DFT-r2SCAN gives Ti4AlPN2 [P-6m2] a mean Bader atomic volume of titanium of 9.4 Å3, a mean Bader atomic volume of aluminum of 21.9 Å3, a mean Bader atomic volume of phosphorus of 18.2 Å3 and a mean Bader atomic volume of nitrogen of 11.7 Å3.
r²SCAN+U+rVV10 predicts that NiAu$_{2}$F$_{8}$ [C2, No. 5] has a mean Bader atomic volume of nickel of 9.5 Å3, a mean Bader atomic volume of gold of 16.5 Å3 and a mean Bader atomic volume of fluorine of 13.6 Å3.
r²SCAN+rVV10 gives SrEuAu$_{2}$Sb$_{2}$ [P$\bar{3}$m1, No. 164] a mean Bader atomic volume of strontium of 19.7 Å3, a mean Bader atomic volume of europium of 20.6 Å3, a mean Bader atomic volume of gold of 28.7 Å3 and a mean Bader atomic volume of antimony of 32.1 Å3.
DFT-r2SCAN predicts that Ni$_{3}$ZnSi$_{2}$ [P1, No. 1] has a mean Bader atomic volume of nickel of 11.4 Å3, a mean Bader atomic volume of zinc of 10.5 Å3 and a mean Bader atomic volume of silicon of 11.5 Å3.